Computed values

At the r2SCAN level, Au₆Pd₆Ba [Immm] shows an imaginary dielectric function ε_2 (interband only) at 0.5 eV of 91, an imaginary dielectric function ε_2 (interband only) at 0.75 eV of 46, an imaginary dielectric function ε_2 (interband only) at 1 eV of 30, an imaginary dielectric function ε_2 (interband only) at 1.25 eV of 22, an imaginary dielectric function ε_2 (interband only) at 1.5 eV of 18 and an imaginary dielectric function ε_2 (interband only) at 2 eV of 13.